Simulation summary

We ran PW91 on MgZn3O4 [Amm2] and found that its energy of mixing ΔE_mix (reference states: ZnO and MgO, both in space group P42/mnm) is -4.965 meV/atom.